First-principles data

compound	space group	case	method	remark	result
tetragonal yttrium scandium aluminum nitride (YScAl2N4)	P4mm	-	TM	-	formation energy -1.40 eV/atom
hexagonal intermetallic TaMoRu3Ag3	P-6m2	cell parameters taken from TaMoRu3Pt3	DFT-HSE06	-	calculated band gap 0.00 eV
triclinic SnIn5Sb3Te	P1	-	DFT-r2SCAN	-	lattice constant a 6.588 Å; lattice constant b 8.063 Å; lattice constant c 8.075 Å; density 5.505 g/cm³; mean distance to the nearest neighbour 2.821 Å; mean distance from Sb to its 4 nearest neighbours 2.843 Å
hexagonal tungsten nickel gallium carbide (W4NiGaC2)	P-6m2	-	DFT-HSE06	-	formation energy 0.18 eV/atom
orthorhombic Sr6SiGeO2	Imm2	under an applied pressure of 2 GPa	DFT-PBEsol	without LO-TO splitting	highest zone-center phonon 370 cm-1
tetragonal tantalum aluminum gallium germanide (Ta8AlGaGe2)	P422	-1.2% (001) biaxial strain	DFT-r2SCAN	-	strain normal to the (001) plane 1.099 %
orthorhombic yttrium rhodium silicide (Y2RhSi)	Amm2	-	DFT-r2SCAN	-	lowest optical phonon at the zone centre (negative if imaginary) 99.02 cm⁻¹
Ti2ZnGa	P4/mmm	-	PET-MAD-S 1.6 (machine-learned potential)	without LO-TO splitting	highest zone-center phonon 316 cm-1
tetragonal tungsten aluminum carbide (W8Al3C)	P422	-	DFT-r2SCAN	-	formation energy 0.29 eV/atom
Ba2CN2BrI	Cm	at 3 GPa	DFT-r2SCAN	without LO-TO splitting	highest zone-center phonon 2028 cm-1
Au (gold)	-	ε_[001] = +3%, uniaxial	WC	-	resistivity times mean free path, ρλ (in the basal plane) 8.486 10⁻¹⁶ Ω m²; resistivity times mean free path, ρλ (along c) 8.319 10⁻¹⁶ Ω m²; uniaxial stress, positive in tension 1.548 GPa
rhombohedral Zn3Cd4S6Se	R3m	-	DFT-HSE06	-	lattice constant a 4.034 Å; lattice constant c 70.07 Å; density 4.627 g/cm³; mean distance to the nearest neighbour 2.446 Å; shortest distance from Zn to its first shell of neighbours 2.340 Å; longest distance from Zn to its first shell of neighbours 2.457 Å